| Formula | System | Theory | Remark | ¹⁷O quadrupole coupling C_Q (eQV_zz/h) [MHz] | EFG asymmetry parameter η |
|---|---|---|---|---|---|
| amorphous InGaZnO4 | O atom (bonded to 1 Ga and 2 Zn; 2.93 Å from the defect) at an O vacancy holding one H (charge -1; as H on metal; the missing O was bonded to 1 In and 3 Zn; nearest metals Zn at 1.7 Å, Zn at 1.9 Å, Zn at 2.6 Å, In at 3.1 Å and Ga at 3.3 Å) | DFT (r2SCAN) | such values missed their lab check; a learned potential made the glass; metals trap two of the electrons, and in HSE06 such forms are almost never as stable as charge +1 | 4.78 | 0.50 |